DFT results

[r2SCAN] VWSn [I4/mmm]: theoretical band gap E_g = 0.00 eV